| formula | system | functional | remark | ETS relative to the gas-phase reactant [eV] | transition-state destabilisation relative to the clean surface, both energies referenced to the gas (positive = less stable) [eV] |
|---|---|---|---|---|---|
| decomposition of surface-bound MoOCl₃ to surface-bound MoOCl₂ and Cl on Mo(110) with 10.7 coadsorbed CO per nm² | surface cell area 1.12 nm² | rev-vdW-DF2 | this method missed its lab check on clean surfaces' barriers; the saddle has no imaginary mode on a rigid slab; the top lies below the separated reactants or products | -1.13 | 4.03 |